Calculations on the intralayer W interstitial in freestanding monolayer 2H-WS₂ under 2% biaxial compressive strain with HSE06 yield a most stable charge with Fermi level in mid gap of 0.00 e, a highest stable charge of 1 e and a lowest stable charge of 0.00 e. Calculations on Ni on Hf's site in monoclinic HfO2 (P21/c) (charge +2, spin 1, about C1 symmetry) with PBEsol on HSE06 geometries (remark: a lower, rearranged state exists) yield a net spin on all the Hf atoms of -0.06 electrons, a net spin on all the Ni atoms of 0.01 electrons and a net spin on all the O atoms of 2.05 electrons. With r²SCAN, we obtain for the junction with 4 atomic layers of NaCl-type HfN(001) between two hcp Ru(0001) electrodes (listed from the bottom up, matched at 5:3:5 surface cells, strained by up to 2.3%, each crystal's close-packed rows turned from the last one's by 14° then 14°) (remark: this method missed its lab check; an idealized interface) a work of adhesion (between the HfN and the upper Ru) of 2.68 J/m². With r2SCAN+rVV10, we obtain for the reaction imidazole → N2C3H3* + H* (by N-H scission) on W(110) (clean surface) (1.13 nm² cell) (remark: not checked against measurements) a reaction energy (from the separated reactants to the adsorbed products, with the surface annealed) of -3.25 eV. Calculations on the splitting of surface-bound SiCl₂OC(CH₃)(CHC(CH₃)(O)) into surface-bound acac and SiCl₂ fragments on the RhSi(011) slab terminated by silicon (structure type MnP, cell edges b < a < c) (acac: acetylacetonate) with rev-vdW-DF2 (remark: the saddle has no imaginary mode on a rigid slab) yield a O-Si distance in the transition state (breaking bond) of 1.85 Å, a net Bader charge on the adsorbate in the transition state of -0.63 e and a zero-point correction to the forward barrier of -0.05 eV. With transition-state theory on rev-vdW-DF2//r2SCAN+rVV10, we obtain for HfCl4 adsorbed on a full inhibitor layer of 1-hexyne (bound by BuCCH → C6H9* + ½ H2; 6.3 per nm²), less one molecule per cell, on Ru(0001) (clean surface) (1.57 nm² cell, gas at 10 Pa) (remark: not checked against measurements; with estimated vibrations) a log10 of the equilibrium fractional coverage by the intact molecule, ignoring reactions (250 °C) of -10.4. With PBE0-D3(BJ) on r2SCAN+rVV10 geometries, we obtain for one He atom in standard-density a-SiO₂ network prepared by the bond-switch technique (at one cell's lowest site, centred 3.21 Å from the nearest atom of the undisturbed glass, closest contact He to O 3.21 Å) (remark: not checked against measurements; the glass is a bond-switching model) a solution energy (from the free gas, negative if bound) of -0.05 eV. Calculations on gaseous MoClBr2 (name: dibromochloromolybdenum) with ωB97M-V without VV10//ωB97X-D3(BJ) yield a dipole moment of 0.10 D. With ωB97X-D3(BJ), we obtain for gaseous Hf(MeCp)2⁺ (doublet, cation of: bis(methylcyclopentadienyl)hafnium) a zero-point energy of 6.133 eV. With RPBE-D3(0) on r2SCAN+rVV10 geometries, we obtain for one CO molecule + free-standing holey graphene (six-atom ring vacancy, 6 rim atoms each decorated with a single H) (remark: r2SCAN+rVV10 missed its lab check on the few such cases measured) an adsorption energy (in its physisorption well, negative if bound) of -0.198 eV. Calculations on one CO molecule in BPSG dielectric containing three boron and two phosphorus atoms per 14 silicon atoms (represented by Si₂₈B₆P₄O₇₅) (at one cell's lowest site, centred 2.84 Å from the nearest atom of the undisturbed glass, closest contact O to O 2.89 Å) with rev-vdW-DF2 on r2SCAN+rVV10 geometries (remark: not checked against measurements; the glass is a bond-switching model) yield a solution energy (from the free gas, negative if bound) of -0.23 eV. Calculations on Fe substituting for B in h-BN with HSE06 (remark: a charge may not be stable; this method missed its lab check) yield a lowest stable charge of -2 e.